DFT results

According to r2SCAN meta-GGA, CaZn$_2$CoTe$_4$ (P3m1, no. 156) (remark: the magnetic order is undecided) has a magnetic moment of 0.21 Bohr magnetons per atom. According to r2SCAN meta-GGA, CrSb$_2$O$_4$ (P4$_2$/mbc, no. 135) has a magnetic moment of 0.00 Bohr magnetons per atom.